Compound & Case & Method & Remark & Result \\
\hline
amorphous InGaZnO$_4$ (a-InGaZnO$_4$) & O atom (bonded to 2 In and 2 Ga at 1.89 to 2.31 Å), quenched, defect-free, sample ID 2 & LAK on r2SCAN geometries & such values missed their lab check; a learned potential made the glass & electric quadrupole coupling constant C_Q of the O-17 nucleus -2.24 MHz \\
amorphous In-Ga-Zn oxide (In:Ga:Zn = 1:3:2) & O atom (bonded to 1 In, 2 Ga and 1 Zn at 1.86 to 2.26 Å), defect-free, quenched sample 3 & DFT (r2SCAN) & such values missed their lab check; a learned potential made the glass & electric quadrupole coupling constant C_Q of the O-17 nucleus -2.63 MHz; quadrupolar asymmetry 0.40 \\
non-crystalline In–Ga–Zn oxide with [In]:[Ga]:[Zn] = 2:1:2 & O atom (bonded to 1 Ga and 3 Zn at 1.86 to 2.15 Å), quenched, defect-free, sample ID 4 & HSE06 on r2SCAN geometries & such values missed their lab check; a learned potential made the glass & electric quadrupole coupling constant C_Q of the O-17 nucleus 3.09 MHz \\
amorphous In-Ga-Zn oxide (In:Ga:Zn = 3:2:1) & O atom (neighbours Ga at 1.83 Å (which has 4 O), Zn at 1.86 Å (4 O), In at 2.17 Å (6 O); 2.95 Å from the defect) at an O vacancy (charge 0; the missing O was bonded to 2 In and 1 Zn; nearest metals In at 1.6 Å, In at 2.3 Å, Ga at 2.8 Å, Zn at 2.9 Å and Ga at 3.4 Å) & HSE06 on r2SCAN geometries & such values missed their lab check; a learned potential made the glass & electric quadrupole coupling constant C_Q of the O-17 nucleus 4.91 MHz; quadrupolar asymmetry 0.13 \\